Simulation summary

* Al3TiN4 [Pm-3m], neutral Al vacancy, Al-rich: DFT-r2SCAN ΔE$_{f}$ -0.7 eV
* marcasite ferrous disulfide [Pnnm], neutral iron monovacancy, Fe-rich: DFT-r2SCAN ΔE$_{f}$ 3.0 eV
* BaSi [Cmcm], neutral Si vacancy, Si-rich: DFT-r2SCAN ΔE$_{f}$ 1.6 eV
* Ag$_{2}$RhF$_{6}$ [P4$_{2}$/mnm], neutral silver monovacancy, Ag-rich: DFT-r2SCAN ΔE$_{f}$ 1.3 eV
* γ-dicalcium germanate, neutral germanium monovacancy, Ge-rich: DFT-r2SCAN ΔE$_{f}$ 9.9 eV
* HgGa4As4Se [R3m], neutral As vacancy, site 3a at 0 0 0.05, As-rich: r2SCAN+rVV10 (remark: ends as Hg on As's site beside a vacancy of Hg) ΔE$_{f}$ 2.4 eV
* hexaindium heptasulfide (In$_{6}$S$_{7}$) [P2$_{1}$/m], neutral indium monovacancy, in the indium-rich limit, 2e position at fractional coordinates 0.47, 0.25, 0.78: DFT-r2SCAN ΔE$_{f}$ 0.4 eV
* beta-MoB [Cmcm], neutral B vacancy, B-rich: DFT-r2SCAN ΔE$_{f}$ 1.1 eV
* BaAu5 [P6/mmm], neutral Au vacancy, site 2c at 1/3 2/3 0, Au-rich: DFT-r2SCAN ΔE$_{f}$ 0.6 eV
* zinc-blende MgSe [F-43m], neutral Mg vacancy, Mg-rich: r2SCAN+rVV10 ΔE$_{f}$ 5.9 eV
* YCo$_{5}$Si$_{3}$ [P6$_{3}$/m], neutral silicon monovacancy, Wyck. 6h, x/a = 0.25, y/b = 0.13, z/c = 0.25, Si-rich chemical potentials: DFT-r2SCAN ΔE$_{f}$ 2.9 eV
* MgNi2Bi4 [Cmcm], neutral Ni vacancy, site 4c at 0 0.4 0.25, Ni-rich: r2SCAN+rVV10 ΔE$_{f}$ 0.6 eV